First-principles data

MgNi8Zn11Ge4 (Cm) by r2SCAN+rVV10 => bulk modulus K 134 GPa
nickel vanadium oxide NiVO4 (C2/c) by r2SCAN+U => bulk modulus K 92 GPa
CaLaInSnO6 (Pc) by r2SCAN => bulk modulus K 161 GPa
rubidium copper arsenide Rb2CuAs (Cmcm) by r2SCAN => bulk modulus K 20 GPa